Calculated properties

crystal & system & theory & remark & standard-state Gibbs free energy change (25 °C) [kJ/mol] \\
\hline
aqueous conversion of [Fe(C6H4O2)(H2O)4] (octahedral, quintet, ligand bound by 2 phenolic O) to [Fe(C6H5O2)(OH)(H2O)2] (trigonal bipyramidal, quintet, ligand bound by 1 phenolic O and 1 phenolic OH, protonated at coordinated phenolic O) & balanced by liquid water; ligand, in any protonation state: catecholate & PBE0-D3(BJ)/SMD//B3LYP-D4 with no outer waters & not checked against measurements & 4.7 \\
the aqueous conversion of [Co(NH3)(H2O)5]³⁺ (octahedral, singlet) to [Co(NH3)(H2O)5]³⁺ (octahedral, quintet) & - & ωB97M-V/SMD//B3LYP-D4 with no outer waters & not checked against measurements & 61.1 \\
aqueous conversion of [Ru(C6H12NO4)(H2O)2]²⁺ (octahedral, doublet, ligand bound by 2 alcohol OH, 1 amine N and 1 carboxyl O, protonated at coordinated alcohol O ×2) to [Ru(C6H12NO4)(H2O)3]²⁺ (octahedral, doublet, ligand bound by 1 alcohol OH, 1 amine N and 1 carboxyl O, protonated at alcohol O and coordinated alcohol O) & balanced by liquid water; ligand, in any protonation state: bicinate & PBE0-D3(BJ)/SMD//B3LYP-D4 with no outer waters & not checked against measurements & -2.0 \\
octahedral-to-trigonal-bipyramidal coordination change from singlet [MgF(H2O)5]⁺ to singlet [MgF(H2O)4]⁺ in water & balanced by liquid water & LC-ωPBE-D3(BJ)/SMD//B3LYP-D4 with no outer waters & not checked against measurements & 6.1 \\